DFT results

When monoclinic ordered Ge₀.₂₅Si₀.₇₅O₂ (space group C2, No. 5) is calculated with GGA-PBEsol (remark: doubtful), the mean distance from the Ge site to its 4 nearest neighbours is 1.760 Å.
When monoclinic Ge2 O6 Ti1 (space group C2, No. 5) is calculated with GGA-PBEsol, the mean distance from the Ge site to its 4 nearest neighbours is 1.753 Å.
When monoclinic C1 Ge2 O6 (space group C2, No. 5) is calculated with GGA-PBEsol, the mean distance from the Ge site to its 4 nearest neighbours is 1.760 Å.
When monoclinic ordered Ge₀.₂Si₀.₈C (space group Cm, No. 8) is calculated with GGA-PBE, the mean distance from the Ge site to its 4 nearest neighbours is 1.978 Å.
When monoclinic ordered Ge₀.₁₂₅Si₀.₈₇₅ (space group Pm, No. 6) is calculated with GGA-PBE, the mean distance from the Ge site to its 4 nearest neighbours is 2.410 Å.
We ran GGA-PBE on monoclinic C1 Ge1 O4 (space group C2, No. 5) and found that its mean distance from the Ge site to its 4 nearest neighbours is 1.777 Å.
We ran GGA-PBE on monoclinic ordered GeCd₀.₅Zn₀.₅O₂ (space group Cm, No. 8) and found that its mean distance from the Ge site to its 4 nearest neighbours is 2.298 Å.
When SnGeO4 (space group C2/m) is calculated with GGA-PBEsol, the mean distance from the Ge site to its 4 nearest neighbours is 1.746 Å.
We ran GGA-PBEsol on monoclinic ordered Ge₁.₅Si₁.₅N₄ (space group C2, No. 5) and found that its mean distance from the Ge site to its 4 nearest neighbours is 1.844 Å.
We ran GGA-PBE on hexagonal ordered Ge₀.₅Si₀.₅O₂ (space group P6₃, No. 173) (remark: doubtful) and found that its mean distance from the Ge site to its 4 nearest neighbours is 1.746 Å.